Calculated properties

bare AlN (10-10) substrate, C atom (in C4H12N2Sn; bonded to 3 H and N; C-N 1.44 Å; one of 2 alike) of reacted Sn(NMe2)4 (split into C4H12N2Sn (on Al and N), C2H6N (on Al and N) and C2H6N (on Al)), adsorbed at an areal density of 0.59/nm² by HSE06 ΔSCF on r2SCAN+rVV10 geometries (remark: its lab check passed, but had no case like this; other products may be lower) → C 1s binding energy (referenced to the vacuum level of the adsorbate-free surface, calibrated to one measured line) 289.67 eV
4H-SiC (P63mc), N on C's site next to S on C's site, 4H polytype, charge 0, spin 1/2, on the hexagonal site of C and the quasi-cubic site of C, about Cs symmetry, nucleus: C with 4 Si at 1.84 to 1.89 Å, 1.84 Å from the atom with the most spin by HSE (remark: probably depends on the cell's size) → local spin population from Voronoi analysis 0.031 electrons, s-orbital spin population in the atom's PAW sphere 0.006 electrons, l = 1 component of the spin population in the atom's PAW sphere 0.003 electrons
isolated Pt adatom on Ag(110) by RPBE (remark: the same calculation in r2SCAN+rVV10 missed its lab check on barriers; the adatom is metastable, as it's lower once it enters or rearranges the surface) → Ea for hopping along the second-fastest diffusion direction 1.568 eV, energy barrier for the exchange mechanism with a surface atom 0.237 eV
amorphous ZrF4 (a-ZrF4), reaction Zr* + 4 F* + 4 Ga(NMe2)3(g) → Zr vacancy + Zr(NMe2)4(g) + 4 GaF(NMe2)2(g) at a top Zr atom (originally bonded to 6 F), 1.39 nm² surface cell by r2SCAN+rVV10 (remark: this method missed its lab check on which materials etch; one site of one small amorphous model) → energy of the overall reaction per atom removed 4.95 eV